| Compound | Symmetry | System | Theory | ⟨δ⟩ relative to CaSnO3 or SnO2 [mm/s] |
|---|---|---|---|---|
| monoclinic stannous iodide (SnI2) | C2/m | Mössbauer signal from 119Sn nuclei | r2SCAN+rVV10 | 3.92 |
| monoclinic Sn3K2Br8 | C2/m | Mössbauer signal from 119Sn nuclei | r2SCAN+rVV10 | 4.23 |
| tetragonal ordered Pd3Sn0.75Si0.25 | P4/mmm | Mössbauer signal from 119Sn nuclei | r²SCAN | 1.72 |
| BaPd5Sn3 | Cmcm | 119Sn Mössbauer spectrum | r²SCAN | 1.79 |
| cubic SnF3 | Fm-3m | Mössbauer signal from 119Sn nuclei | r²SCAN | 2.20 |
| orthorhombic Sn2AgLa | Cmcm | Mössbauer signal from 119Sn nuclei | r²SCAN | 1.98 |
| monoclinic Sn3AgCa3 | C2/m | Mössbauer signal from 119Sn nuclei | r²SCAN | 1.93 |
| orthorhombic Sn4InCa | Cmmm | Mössbauer signal from 119Sn nuclei | r²SCAN | 2.63 |
| La12InSn3 | P4/mmm | 119Sn Mössbauer spectrum | r²SCAN | 1.78 |
| orthorhombic Sn3GaSr2 | Pmm2 | Mössbauer signal from 119Sn nuclei | r²SCAN | 2.15 |
| tetragonal Sn2PtY | P4/nmm | Mössbauer signal from 119Sn nuclei | r²SCAN | 1.92 |
| tetragonal Sn4Pd3MgLa2 | P-4m2 | Mössbauer signal from 119Sn nuclei | r²SCAN | 1.77 |
| orthorhombic Sn3AuBa2 | Fmmm | Mössbauer signal from 119Sn nuclei | r²SCAN | 1.96 |
| trigonal Sn4Pd9La2 | P-3m1 | Mössbauer signal from 119Sn nuclei | r²SCAN | 1.67 |
| monoclinic Sn8In2Ba | C2/m | Mössbauer signal from 119Sn nuclei | r²SCAN | 2.56 |
| tetragonal Sn3GaPd4La2 | P-4m2 | Mössbauer signal from 119Sn nuclei | r²SCAN | 1.72 |
| monoclinic Sn4Au3 | C2/m | Mössbauer signal from 119Sn nuclei | r²SCAN | 2.52 |
| Ag3Sn | Cmcm | 119Sn Mössbauer spectrum | r²SCAN | 2.12 |
| Ba3SrSn12 | Pmm2 | 119Sn Mössbauer spectrum | r²SCAN | 2.48 |
| orthorhombic Sn4Ni4Y3 | Immm | Mössbauer signal from 119Sn nuclei | r²SCAN | 1.69 |
| monoclinic Sn2RhSr2 | C2/m | Mössbauer signal from 119Sn nuclei | r²SCAN | 1.94 |
| orthorhombic Sn3In4Mg | Immm | Mössbauer signal from 119Sn nuclei | r²SCAN | 2.81 |
| orthorhombic Sn3IrLa | Pmn2_1 | Mössbauer signal from 119Sn nuclei | r²SCAN | 2.04 |
| tetragonal Sn3AuSe2 | I4/mmm | Mössbauer signal from 119Sn nuclei | r2SCAN+rVV10 | 3.07 |
| trigonal Sn2MgLa6S14 | P3 | Mössbauer signal from 119Sn nuclei | r²SCAN | 1.32 |
| tetragonal Sn3InRh4Sr2 | P-4m2 | Mössbauer signal from 119Sn nuclei | r²SCAN | 1.73 |
| Sn4BiSb | Pmmm | 119Sn Mössbauer spectrum | r2SCAN+rVV10 | 2.65 |
| Ti12Sn3Sb | Pmmm | 119Sn Mössbauer spectrum | r²SCAN | 1.47 |
| monoclinic Sn6AuPd | C2/m | Mössbauer signal from 119Sn nuclei | r²SCAN | 2.35 |
| orthorhombic Sn8Ni3La4 | Pmm2 | Mössbauer signal from 119Sn nuclei | r²SCAN | 1.92 |
| orthorhombic Sn2NdBaS6 | Pmc2_1 | Mössbauer signal from 119Sn nuclei | r²SCAN | 1.90 |
| monoclinic Sn2Li3 | P2_1/m | Mössbauer signal from 119Sn nuclei | r²SCAN | 2.15 |